Simulation summary

When LaYNiPt (space group Amm2) is calculated with DFT-r2SCAN (remark: metallic, and in good metals electrons carry most of the heat), the bulk over shear modulus is 3.41, the longitudinal sound speed is 3.60 km/s, the transverse sound speed is 1.65 km/s, the mean sound speed is 1.86 km/s, the Debye temperature is 196 K and the minimum lattice thermal conductivity is 0.48 W/(m K).
We ran DFT-r2SCAN on Mg7TiH16 (space group No. 225) and found that its elastic constant (C11) is 177 GPa, its elastic constant (C12) is 14.2 GPa and its elastic constant (C44) is 17.8 GPa.
When GdZn12 (space group No. 139) is calculated with DFT-r2SCAN, the states at the Fermi level per eV per atom of its element (Gd 5d) is 0.54, the states at the Fermi level per eV per atom of its element (Gd 4f) is 0.030 and the states at the Fermi level per eV per atom of its element (Zn 3d) is 0.005.
We ran DFT-r2SCAN on Ca2Rh3Ga (space group R-3m) and found that its colour CIELAB (L*) is 84, its colour CIELAB (a*) is -3, its colour CIELAB (b*) is 5 and its colour CIELAB (C*) is 6.